First-principles data

[r²SCAN] Np2O2S (P-3m1): volume = 18 Å³ per atom